Calculated properties

[r2SCAN with a full core hole] amorphous InGaZnO4 with a low mass density of 5.24 g cm⁻³, O atom (neighbours Zn at 1.89 Å (which has 4 O), Zn at 1.99 Å (4 O), In at 2.08 Å (5 O)), non-defective cell, melt-quench realization 6, spectrum broadened by 1 eV, photon energies calibrated using the experimental ZnO peak (remark: not checked against measurements; a learned potential made the glass): peak absorption cross section at the oxygen K edge (1st peak out of 2) = 0.93 Mb, oxygen K-edge photoabsorption cross section at peak 2 of 2 = 0.57 Mb